DFT-r2SCAN predicts that YInGe2O7 in C2 (+1% biaxial strain in the (001) plane) has a wavenumber of the lowest-lying optical phonon at the Brillouin zone centre (negative if imaginary) of 95.76 cm⁻¹, an orientationally averaged electronic relative permittivity εr,∞ of 3.447 and a polarization-averaged long-wavelength refractive index of 1.857.
DFT-PBEsol gives GdAsO4 in I41/amd (strained +1.12% in shear between [110] and [001]) a wavenumber of the lowest-lying optical phonon at the Brillouin zone centre (negative if imaginary) of 81.52 cm⁻¹.
DFT (LDA) predicts that Li2GeSe3 in Imm2 has a wavenumber of the lowest-lying optical phonon at the Brillouin zone centre (negative if imaginary) of 35.60 cm⁻¹.
PET-OMAD-S (machine-learned potential) predicts that ordered In0.8Ga0.2As0.6Sb0.4 in R3m (+1% (11-20) biaxial strain) has a wavenumber of the lowest-lying optical phonon at the Brillouin zone centre (negative if imaginary) of 26.64 cm⁻¹.
SG4 gives ordered Hg0.8Zn0.2Se0.4Te0.6 in R3m a wavenumber of the lowest-lying optical phonon at the Brillouin zone centre (negative if imaginary) of 16.25 cm⁻¹.
DFT-HSE06 gives CsKAgSb in P21/m a wavenumber of the lowest-lying optical phonon at the Brillouin zone centre (negative if imaginary) of 41.29 cm⁻¹.
DFT-PBEsol gives ordered PbHf0.5Ti0.5O3 in R3 (constrained to the Pb2HfZrO6 lattice) a wavenumber of the lowest-lying optical phonon at the Brillouin zone centre (negative if imaginary) of 79.51 cm⁻¹, an orientationally averaged electronic relative permittivity εr,∞ of 5.634 and a polarization-averaged long-wavelength refractive index of 2.374.
DFT-HSE06 predicts that YAsTe in P4/nmm (P = 1.5 GPa) has a wavenumber of the lowest-lying optical phonon at the Brillouin zone centre (negative if imaginary) of -136.2 cm⁻¹.
PET-OMAD-S (machine-learned potential) gives ordered In0.6Al0.4P0.8Sb0.2 in R3m (+1.5% (0001) biaxial strain) a wavenumber of the lowest-lying optical phonon at the Brillouin zone centre (negative if imaginary) of 31.73 cm⁻¹.
DFT-PBEsol predicts that AuK2Br2Cl2 in Cmmm has a wavenumber of the lowest-lying optical phonon at the Brillouin zone centre (negative if imaginary) of 47.73 cm⁻¹.
DFT (LDA) gives TiN in P-6m2 a wavenumber of the lowest-lying optical phonon at the Brillouin zone centre (negative if imaginary) of 508.7 cm⁻¹.
DFT-PBEsol gives ordered Na0.5Rb0.5TaS2 in P-3m1 a wavenumber of the lowest-lying optical phonon at the Brillouin zone centre (negative if imaginary) of 41.67 cm⁻¹, a directionally averaged lattice thermal conductivity κL at 300 K of 14.08 W/(m·K), a lattice thermal conductivity perpendicular to the c axis at 300 K of 19.50 W/(m·K) and an average κL at 300 K (isotopically pure) of 14.39 W/(m·K).